ZnBa$_2$S$_3$ in No. 62 (temperature: 300) was studied in Boltzmann equation in PET-MAD, on a structure that the potential relaxed and DFT didn't, where its share of the lattice thermal conductivity that is tunnelling between modes at 300 K by the Boltzmann equation in a learned potential equals 12 %, its share of the heat-carrying phonons' scattering that is by four-phonon collisions at 300 K by the Boltzmann equation in a learned potential equals 5 % and its free path beyond which half of the heat is carried at 300 K by the Boltzmann equation in a learned potential equals 21.4 nm.

Within Boltzmann equation in PET-MAD, on a structure that the potential relaxed and DFT didn't, AgCs$_2$P in No. 63 (temperature: 300) is found to have a share of the lattice thermal conductivity that is tunnelling between modes at 300 K by the Boltzmann equation in a learned potential of 12 %, a share of the heat-carrying phonons' scattering that is by four-phonon collisions at 300 K by the Boltzmann equation in a learned potential of 19 % and a free path beyond which half of the heat is carried at 300 K by the Boltzmann equation in a learned potential of 7.0 nm.

cadmium tetraphosphide in No. 14 (temperature: 300) was studied in Boltzmann equation in PET-MAD, on a structure that the potential relaxed and DFT didn't, where its share of the lattice thermal conductivity that is tunnelling between modes at 300 K by the Boltzmann equation in a learned potential equals 12 %, its share of the heat-carrying phonons' scattering that is by four-phonon collisions at 300 K by the Boltzmann equation in a learned potential equals 14 % and its free path beyond which half of the heat is carried at 300 K by the Boltzmann equation in a learned potential equals 2.7 nm.

Within Boltzmann equation in PET-MAD, on a structure that the potential relaxed and DFT didn't, potassium calcium fluoride in No. 63 (temperature: 300) is found to have a share of the lattice thermal conductivity that is tunnelling between modes at 300 K by the Boltzmann equation in a learned potential of 14 %, a share of the heat-carrying phonons' scattering that is by four-phonon collisions at 300 K by the Boltzmann equation in a learned potential of 18 % and a free path beyond which half of the heat is carried at 300 K by the Boltzmann equation in a learned potential of 3.8 nm.

Within Boltzmann equation in PET-MAD, on a structure that the potential relaxed and DFT didn't, Sc$_2$GaO$_6$B in No. 11 (temperature: 300) is found to have a share of the lattice thermal conductivity that is tunnelling between modes at 300 K by the Boltzmann equation in a learned potential of 3 %, a share of the heat-carrying phonons' scattering that is by four-phonon collisions at 300 K by the Boltzmann equation in a learned potential of 4 % and a free path beyond which half of the heat is carried at 300 K by the Boltzmann equation in a learned potential of 30.7 nm.

Within Boltzmann equation in PET-MAD, on a structure that the potential relaxed and DFT didn't, orthorhombic CaCl2 in Pnnm (temperature: 300) is found to have a share of the lattice thermal conductivity that is tunnelling between modes at 300 K by the Boltzmann equation in a learned potential of 12 %, a share of the heat-carrying phonons' scattering that is by four-phonon collisions at 300 K by the Boltzmann equation in a learned potential of 24 % and a free path beyond which half of the heat is carried at 300 K by the Boltzmann equation in a learned potential of 3.7 nm.

Within Boltzmann equation in PET-MAD, on a structure that the potential relaxed and DFT didn't, ThBe$_2$Te$_4$ in No. 66 (temperature: 300, grain: 50) is found to have a share of the lattice thermal conductivity that is tunnelling between modes at 300 K by the Boltzmann equation in a learned potential of 3 %, a share of the heat-carrying phonons' scattering that is by four-phonon collisions at 300 K by the Boltzmann equation in a learned potential of 5 %, a free path beyond which half of the heat is carried at 300 K by the Boltzmann equation in a learned potential of 47.6 nm and a mean lattice thermal conductivity in grains of 50 nm at 300 K by the Boltzmann equation in a learned potential of 1.9 W/(m K).

Within Boltzmann equation in PET-MAD, on a structure that the potential relaxed and DFT didn't, NaRbP$_2$ in No. 14 (temperature: 300) is found to have a share of the lattice thermal conductivity that is tunnelling between modes at 300 K by the Boltzmann equation in a learned potential of 13 %, a share of the heat-carrying phonons' scattering that is by four-phonon collisions at 300 K by the Boltzmann equation in a learned potential of 9 % and a free path beyond which half of the heat is carried at 300 K by the Boltzmann equation in a learned potential of 13.8 nm.

RaIF in No. 129 (temperature: 300) was studied in Boltzmann equation in PET-MAD, on a structure that the potential relaxed and DFT didn't, where its share of the lattice thermal conductivity that is tunnelling between modes at 300 K by the Boltzmann equation in a learned potential equals 10 %, its share of the heat-carrying phonons' scattering that is by four-phonon collisions at 300 K by the Boltzmann equation in a learned potential equals 25 % and its free path beyond which half of the heat is carried at 300 K by the Boltzmann equation in a learned potential equals 6.5 nm.

Within Boltzmann equation in PET-MAD, on a structure that the potential relaxed and DFT didn't, Sr$_2$K$_3$As$_3$ in No. 108 (temperature: 300) is found to have a share of the lattice thermal conductivity that is tunnelling between modes at 300 K by the Boltzmann equation in a learned potential of 18 %, a share of the heat-carrying phonons' scattering that is by four-phonon collisions at 300 K by the Boltzmann equation in a learned potential of 9 % and a free path beyond which half of the heat is carried at 300 K by the Boltzmann equation in a learned potential of 15.1 nm.

Within Boltzmann equation in PET-MAD, on a structure that the potential relaxed and DFT didn't, CaBe2As2 in P-3m1 (temperature: 300) is found to have a share of the lattice thermal conductivity that is tunnelling between modes at 300 K by the Boltzmann equation in a learned potential of 0.0 %, a share of the heat-carrying phonons' scattering that is by four-phonon collisions at 300 K by the Boltzmann equation in a learned potential of 14 % and a free path beyond which half of the heat is carried at 300 K by the Boltzmann equation in a learned potential of 47.3 nm.

NaCuO2 in Cmcm (temperature: 300) was studied in Boltzmann equation in PET-MAD, on a structure that the potential relaxed and DFT didn't, where its share of the lattice thermal conductivity that is tunnelling between modes at 300 K by the Boltzmann equation in a learned potential equals 4 %, its share of the heat-carrying phonons' scattering that is by four-phonon collisions at 300 K by the Boltzmann equation in a learned potential equals 15 % and its free path beyond which half of the heat is carried at 300 K by the Boltzmann equation in a learned potential equals 10.1 nm.

Within Boltzmann equation in PET-MAD, on a structure that the potential relaxed and DFT didn't, Cd$_2$PbO$_4$ in No. 55 (temperature: 300) is found to have a share of the lattice thermal conductivity that is tunnelling between modes at 300 K by the Boltzmann equation in a learned potential of 8 %, a share of the heat-carrying phonons' scattering that is by four-phonon collisions at 300 K by the Boltzmann equation in a learned potential of 6 % and a free path beyond which half of the heat is carried at 300 K by the Boltzmann equation in a learned potential of 23.8 nm.

NiAs-type BaO in P63/mmc (temperature: 300) was studied in Boltzmann equation in PET-MAD, on a structure that the potential relaxed and DFT didn't, where its share of the lattice thermal conductivity that is tunnelling between modes at 300 K by the Boltzmann equation in a learned potential equals 6 %, its share of the heat-carrying phonons' scattering that is by four-phonon collisions at 300 K by the Boltzmann equation in a learned potential equals 11 % and its free path beyond which half of the heat is carried at 300 K by the Boltzmann equation in a learned potential equals 5.6 nm.

ThLa$_2$O$_4$Te in No. 123 (temperature: 300) was studied in Boltzmann equation in PET-MAD, on a structure that the potential relaxed and DFT didn't, where its share of the lattice thermal conductivity that is tunnelling between modes at 300 K by the Boltzmann equation in a learned potential equals 2 %, its share of the heat-carrying phonons' scattering that is by four-phonon collisions at 300 K by the Boltzmann equation in a learned potential equals 5 % and its free path beyond which half of the heat is carried at 300 K by the Boltzmann equation in a learned potential equals 31.6 nm.

In$_4$Bi$_5$Na$_3$O$_{18}$ in No. 143 (temperature: 300) was studied in Boltzmann equation in PET-MAD, on a structure that the potential relaxed and DFT didn't, where its share of the lattice thermal conductivity that is tunnelling between modes at 300 K by the Boltzmann equation in a learned potential equals 54 %, its share of the heat-carrying phonons' scattering that is by four-phonon collisions at 300 K by the Boltzmann equation in a learned potential equals 21 % and its free path beyond which half of the heat is carried at 300 K by the Boltzmann equation in a learned potential equals 7.0 nm.